Within r²SCAN+rVV10, the etch step HF(g) → F (on 1 Zr) + H (on 1 O), with the surface's Zr-O formed, and Zr-O parted (HF splitting its H-F bond, starting over Zr and O) on bare monoclinic ZrO2(001) (1.07 nm² cell) (remark: the surface is metastable, as it has a lower form; charges from the smooth valence density) is found to have a total Bader charge of the atoms that came from the gas (with the products adsorbed) of -0.07 e.
a single Ti adatom on Pd(100) was studied in GGA-PBEsol (remark: the same calculation in r2SCAN+rVV10 missed its lab check on metal adatoms; the adatom is metastable, as it's lower once it enters or rearranges the surface), where its adsorption energy from the free atom (negative if bound) equals -7.672 eV.
the bond-breaking step Ir(CH2CHCH2)3* → Ir(CH2CHCH2)2(CH2CHCH)* + H* on oxygen-precovered iridium (111), 7.4 O nm⁻² (1.61 nm² cell) was studied in harmonic transition-state theory on optB88-vdW//rev-vdW-DF2 (remark: the same calculation in rev-vdW-DF2 missed its lab check on clean surfaces' barriers; the barrier may be too low, as DFT didn't follow the whole path; may be too fast, as any rise to the separated fragments isn't counted), where its log10 of the forward rate constant in s⁻¹ (200 °C) equals 4.0, its log10 of the forward rate constant in s⁻¹ (300 °C) equals 5.6 and its log10 of the forward rate constant in s⁻¹ (400 °C) equals 6.8.
Within RPBE//rev-vdW-DF2, Al(CH3)2 on Al/Sc-terminated Al3Sc(111) with 8.6 preadsorbed Cl atoms/nm² (1.16 nm² cell) (remark: the same calculation in rev-vdW-DF2 missed its lab check on clean surfaces; the layer rearranges into a higher form than its reference, and a lower one may exist) is found to have a formation energy (against Al(s), CH4(g) and H2(g)) of 0.98 eV.
Within r2SCAN meta-GGA, wurtzite GaN with 16.7% Mg and 16.7% Zr on the cation sublattice ((0001) film at 0% biaxial strain, one quasi-random Ga32Mg8Zr8N48 cell, uniform polarization reversal through the layered hexagonal structure) (remark: the same calculation in r2SCAN+rVV10 missed its lab check; real films switch at far lower fields) is found to have an intrinsic coercive field from the path's steepest slope (forward) of 27.2 MV/cm and an intrinsic coercive field from the path's steepest slope (backward) of 27.4 MV/cm.
the aqueous-phase hydrolysis of the Ta-O linkage by H3O⁺ in the TaO(OH)2-OTaO(OH)2 cluster representing Ta2O5 (2 further explicit waters, etchant at 1 mol/L, hydrolysis) was studied in ωB97M-V/C-PCM//B3LYP-D4 (remark: this method missed its lab check; rough, as its top isn't a saddle; the metal has fewer neighbors than in many solids, so may react far more easily than its film; the metal may hold too few waters; ωB97M-V's barriers on metals are below measured ones; forms with a further bridge, which can be much lower, were left out), where its Gibbs energy barrier at 25 °C (largest rise from the reactants or any minimum reached first) equals 85.0 kJ/mol and its log10 of the Eyring rate per bond in s⁻¹ (25 °C, 1 mol/L of etchant) equals -2.1.
Within HSE06 hybrid DFT, an N vacancy decorated with 2 H atoms in the interfacial region of Si3N4 on the polar faces of GaN (1.4 Å into the amorphous Si3N4 from interface 2, the N face, (000-1), of GaN against Si3N4) (remark: one site in one model; shallow levels aren't counted; the passivant doesn't stay bonded at the defect) is found to have a stable charge with the Fermi level at the VBM of GaN of 3 e and a stable charge with the Fermi level at the CBM of GaN of 1 e.
Within G0W0@ωB97X-D3(BJ)//ωB97X-D3(BJ), gaseous SiCl2(OiPr) (name: dichloro(isopropoxo)silicon) (remark: not checked against measurements) is found to have a binding energy of occupied level 13 (counted from the highest, with levels of like energy grouped) of 14.5 eV, a binding energy of occupied level 14 (counted from the highest, with levels of like energy grouped) of 15.5 eV, a binding energy of occupied level 15 (counted from the highest, with levels of like energy grouped) of 15.8 eV, a binding energy of occupied level 16 (counted from the highest, with levels of like energy grouped) of 16.1 eV, a binding energy of occupied level 17 (counted from the highest, with levels of like energy grouped) of 16.3 eV and a binding energy of occupied level 18 (counted from the highest, with levels of like energy grouped) of 18.0 eV.